Computed values

Within r²SCAN, Mg2GaPN4 (Pmn2_1) is found to have a lattice constant a of 6.144 Å, a lattice constant b of 5.633 Å and a lattice constant c of 5.075 Å.

Al5Se8 (F-43m) was studied in DFT-LDA, where its calculated band gap equals 0.00 eV.

A neutral Se vacancy (site 1 of 2) in Pb7Se4Te3 (Immm) (28-atom cell) was studied in GGA-PBEsol, where its calculated gap between filled and empty levels equals 0.000 eV.

The (100) surface plane of TiNb7 (I4/mmm) (9.2 Å slab) was studied in AM05 (remark: doubtful: it includes the strain energy of another functional's geometry), where its surface energy equals 2.34 J/m2.

Within HSE, the (010) surface of Ba2BiSbO6 (C2/m) (12.0 Å film) is found to have an ionization energy of 5.61 eV.

CrNbCN (R3m) was studied in HSE, where its density of states within about 0.4 eV of the Fermi level equals 0.141 states/eV per atom, its spin polarisation near the Fermi level equals -90.59 % and its largest spin moment on one atom equals 2.419 μB.

Within MVS, the (110) surface plane of MgRuNiAl (F-43m) (4.2 Å slab) is found to have a density of states within about 0.2 eV of the Fermi level of 1.347 states/eV per atom.

Within HSE, LaInZnTeSe2 (Pm) is found to have a density of 5.107 g/cm³, a mean distance to the nearest neighbour of 2.813 Å, a lattice constant a of 9.381 Å, a lattice constant b of 4.328 Å, a lattice constant c of 9.976 Å and a β of the conventional cell of 103.9 °.